First-principles data

When F_i near the a-Al₂O₃/a-InGaZn₄O₇ interface (3.7 Å into the amorphous Al2O3 from interface 1, bonded to 1 Al at charge +1, bonded to 2 Al at charge -1) is calculated with DFT-HSE06 (remark: one site in one model; this method missed its lab check), the isotropic hyperfine coupling constant A_iso of the 17O nucleus with the most spin density, charge state 0 is -54.8 MHz.